Computed values

r2SCAN on HSE06 geometries predicts that a Zn–Ge defect pair (Zn_Si–Ge_Si) in diamond cubic elemental silicon in Fd-3m, #227 (charge +1, spin 3/2, about C3v symmetry, nucleus: Si with 4 Si at 2.35 to 2.36 Å, 3.82 Å from the atom with the most spin, mean of 3 alike) (remark: the ground state is unsure; probably depends on the cell's size; sensitive to the k-mesh) has an atomic spin population (Voronoi partitioning) of 0.035 electrons.